First-principles data

## In4Ga2As5Sb (P3m1, #156), neutral antimony-on-arsenic antisite defect (Sb_{As}) (site 1 of 5), 36 atoms/cell
DFT-r2SCAN results
computed electronic gap between occupied and empty levels: 0.000 eV

## 4H-SnS2, nitrogen substituting for sulfur (N_{S}) (site 1 of 2), 1 in every 16 substituted
DFT-HSE06 results
computed electronic gap between occupied and empty levels: 1.536 eV
total spin magnetic moment of the cell: 1 Bohr magnetons
largest local magnetic moment (spin contribution): 0.604 Bohr magnetons

## GaGe8Si3 (P1, #1), pair in the close arrangement
PW91 results
computed electronic gap between occupied and empty levels: 0.000 eV

## In2Al3AsSb4 (Cm, #8)
DFT-PBE results
computed electronic gap between occupied and empty levels: 0.000 eV

## 2H-WSe2 (P63/mmc), neutral W vacancy, under +0.8% of biaxial strain in the (0001) plane, 24-atom cell
PBE+D3(BJ) results
remark: doubtful: the moment doesn't fit the electron count, so bands are partly filled on this k-mesh
computed electronic gap between occupied and empty levels: 0.000 eV

## IrCo3Si4 (iridium cobalt silicide) (R3, #146), nickel substituting for cobalt (Ni_{Co}), x_Ni = 8.33%
r2SCAN+rVV10 results
computed electronic gap between occupied and empty levels: 0.000 eV

## Ge11AsSi4 (Cm, #8), pair in the close arrangement
DFT-PBEsol results
computed electronic gap between occupied and empty levels: 0.000 eV

## defect chalcopyrite ZnIn2Se4, neutral vacant indium site (Va_{In}) (site 1 of 2), 35 atoms/cell
B3LYP results
computed electronic gap between occupied and empty levels: 1.472 eV
total spin magnetic moment of the cell: 1 Bohr magnetons
largest local magnetic moment (spin contribution): 0.299 Bohr magnetons

## Ba3Si4 (P42/mnm), La substituting for Ba (site 2 of 3), 1 in 12
revPBE results
computed electronic gap between occupied and empty levels: 0.000 eV

## CsKPdBr4 (cesium potassium palladium bromide) (Pmmm, #47), neutral vacant bromine site (Va_{Br}), 28 atoms/cell
B3LYP results
computed electronic gap between occupied and empty levels: 1.969 eV
total spin magnetic moment of the cell: 1 Bohr magnetons
largest local magnetic moment (spin contribution): 0.675 Bohr magnetons

## scheelite-type CaSeO4, neutral vacant selenium site (Va_{Se}), 24 atoms/cell
HSEsol results
computed electronic gap between occupied and empty levels: 2.498 eV
total spin magnetic moment of the cell: 2 Bohr magnetons
largest local magnetic moment (spin contribution): 0.370 Bohr magnetons

## HfTiGe2O8 (Immm), neutral O vacancy (next to 2 Ge and 1 Ti), 36-atom cell
PBE0 results
computed electronic gap between occupied and empty levels: 2.106 eV

## CdHg5Te6 (cadmium mercury telluride) (P1, #1), neutral tellurium self-interstitial (Te_{i}), 24 atoms/cell
DFT-PBEsol results
remark: doubtful: the cell, or its vacuum, may be too small for this result
computed electronic gap between occupied and empty levels: 0.000 eV

## InAs (indium arsenide) (I-4m2, #119), cadmium substituting for indium (Cd_{In}), -1.5% equibiaxial strain parallel to (001), Cd doping level 12.5%
DFT-PBEsol results
computed electronic gap between occupied and empty levels: 0.000 eV

## Cd4Hg2S3Se3 (P1, #1)
DFT (LDA) results
computed electronic gap between occupied and empty levels: 0.055 eV

## Mg2Si (Fm-3m), As substituting for Si, 1 in 8
DFT-PBEsol results
computed electronic gap between occupied and empty levels: 0.000 eV